Computed values

## Co6LiZnGa4 in I4/mmm, #139
r2SCAN+rVV10 results
ΔEf: -0.06 eV per atom

## LiAg3Hg2Si2Se8 in P1, #1
PET-MAD-S 1.6 (machine-learned potential) results
ΔEf: -0.45 eV per atom

## HfTaSe2Te2 in Cm
r²SCAN results
remark: doubtful: it includes the strain energy of another functional's geometry
ΔEf: -0.91 eV per atom

## Ni3AgCu2Al8 in Pm
PBEsol results
ΔEf: -0.21 eV per atom

## CrAu8 in I4/mmm, #139
r2SCAN+rVV10 results
remark: doubtful: it includes the strain energy of another functional's geometry
ΔEf: -0.03 eV per atom

## HgIrCl6 in C2, #5
vdW-DF-cx results
remark: doubtful
ΔEf: -0.78 eV per atom

## Pb5S4Se in I4/m, #87
PBEsol results
ΔEf: -0.55 eV per atom

## Mn7AsP3 in P-6m2, #187
PET-OMat-S (machine-learned potential) results
ΔEf: -0.42 eV per atom

## Hf3CdHg2Ga6 in C2/m, #12
LDA results
remark: doubtful: it includes the strain energy of another functional's geometry
ΔEf: -0.32 eV per atom

## BaMgS2O8 in R-3, #148
r²SCAN results
ΔEf: -2.29 eV per atom

## TaPt3Ni in C2/c, #15
r2SCAN+rVV10 results
ΔEf: -0.55 eV per atom

## K4SnPbSe2Te2 in Pm
HSE06 results
ΔEf: -0.92 eV per atom

## Co8Fe5RuNi2 in Fmm2, #42
SevenNet-l3i5 (machine-learned potential) results
ΔEf: -0.02 eV per atom

## Sr2PtAl in R3m, #160
PBEsol results
ΔEf: -0.62 eV per atom

## NbCoSi in P4/nmm, #129
TM results
ΔEf: -0.80 eV per atom

## La2AgCu in Pmn21, #31
HSE06 results
remark: doubtful: it includes the strain energy of another functional's geometry
ΔEf: -0.21 eV per atom